First-principles data

According to r2SCAN, Sr3Ag4Ga2 (space group C2/m) has an average volume per atom of 25.6 Å³/atom.
According to r2SCAN, the Fe-Zn compound Fe3Zn (space group Cmmm) has an average volume per atom of 12.2 Å³/atom.
At the r2SCAN level, the Sr-Ga-Sn compound SrGa4Sn2 (space group C2/c) shows an average volume per atom of 23.3 Å³/atom.
According to r2SCAN+rVV10, C30H34O2 (space group P-1) has an average volume per atom of 8.4 Å³/atom.
At the r2SCAN level, the Sr-Pt-Al compound SrPtAl (space group P2_13) shows an average volume per atom of 25.2 Å³/atom.
According to r2SCAN, the Ir-Zn compound Ir3Zn8 (space group C2/m) has an average volume per atom of 13.6 Å³/atom.
At the r2SCAN level, the Y-Mg-Ag compound YMg6Ag6 (space group Immm) shows an average volume per atom of 19.9 Å³/atom.
According to r2SCAN+rVV10, K2InAs2 (space group C2/m) has an average volume per atom of 29.5 Å³/atom.